{"formula": "NbKSiO5", "sg": "Cm", "xc": "HSE06", "calculated smallest direct gap [eV]": 4.06}